Calculated properties

Formula & Symmetry & Method & E$_{mix}$ (ref. SbSeCl and SbSeBr, both P3m1) [meV per atom] \\
\hline
monoclinic Sb$_2$Se$_2$BrCl & Pm & RPA@r2SCAN & -6.521 \\